DFT results

Within TPSS, rhombohedral La2SnCl2 (space group R-3m, no. 166) is found to have a calculated bandgap of 0.16 eV.

Within GGA-PBEsol, ZnTl3AsSe4 (space group P1) (+1% biaxial strain in the (001) plane) (remark: doubtful: the gap is so narrow that the bands may be crossed or inverted) is found to have a calculated bandgap of 0.09 eV.